We ran hybrid DFT (HSE06) on CdInAlSe4 (space group I-4) (on the lattice of MgInAlSe4) and found that its calculated band gap is 2.39 eV.
When CaNbP (space group P4/nmm) (in the CaZrP lattice) is calculated with DFT (r2SCAN), the calculated band gap is 0.00 eV.